First-principles data

Al substituting for Si neighboring P substituting for Si in zircon-type ZrSiO4 (charge +1, spin 1/2, about Cs symmetry, nucleus: O with 1 Si at 1.63 Å and 2 Zr at 2.12 to 2.31 Å, 2.79 Å from the atom with the most spin, mean of 2 alike) was studied in DFT-HSE06, where its ¹⁷O Fermi contact term equals -5.50 MHz, its anisotropic ¹⁷O hyperfine coupling constant b (A∥ = a + 2b) equals -5.80 MHz, its electric quadrupole interaction constant eQV_zz/h of O-17 equals 2.87 MHz, its quadrupolar asymmetry parameter η_Q equals 0.87, its net spin within the atom's Voronoi cell equals 0.031 electrons and its s-orbital spin population in the atom's PAW sphere equals 0.001 electrons.

The C interstitial in InAl3P4 (P-43m, No. 215) (chemically ordered alloy) was studied in r2SCAN with HSE06 band edges (remark: a lower state may be missing; a charge may not be stable), where its q_max (stable charge states) equals 2 e.

the vapor-phase conversion of HfH3F and SiH4 into HfH4 and SiH3F by exchange of ligands was studied in transition-state theory with Eckart tunneling on ωB97M-V//ωB97X-D3(BJ) (remark: not checked against measurements), where its log10 P_rxn (per collision, T = 100 °C, high-pressure limit) equals -18.4, its log10 P_rxn (per collision, T = 200 °C, high-pressure limit) equals -14.9, its log10 P_rxn (per collision, T = 300 °C, high-pressure limit) equals -12.8 and its log10 P_rxn (per collision, T = 400 °C, high-pressure limit) equals -11.3.

Within r2SCAN ΔSCF on r2SCAN+rVV10 geometries, an N atom (bonded to C and W, and to Cu of the surface) of intact adsorbed W(NtBu)2(NMe2)2 on bare (111)-oriented copper surface (coverage = 0.67/nm2) (remark: its lab check passed, but had no case like this) is found to have a N 1s binding energy (referenced to the Fermi level, calibrated to one measured line) of 397.57 eV.